With DFT (r2SCAN), we obtain for orthorhombic Mg1 Rh5 Zr6 (Immm) a worst-axis resistivity scaling figure of merit ρ_0 × λ of 22.6 ×10⁻¹⁶ Ω m². Calculations on tetragonal Al6 Cr1 Hf1 (P4/mmm) with DFT (r2SCAN) yield a worst-axis resistivity scaling figure of merit ρ_0 × λ of 18.7 ×10⁻¹⁶ Ω m² and a degree of transport spin polarisation of -33 %. Calculations on Mg2RhSn2 (C2/m) with DFT (r2SCAN) yield a worst-axis resistivity scaling figure of merit ρ_0 × λ of 28.5 ×10⁻¹⁶ Ω m². With DFT (r2SCAN), we obtain for hexagonal Ca3 Co1 In3 Sn2 (P-62m) a worst-axis resistivity scaling figure of merit ρ_0 × λ of 415 ×10⁻¹⁶ Ω m².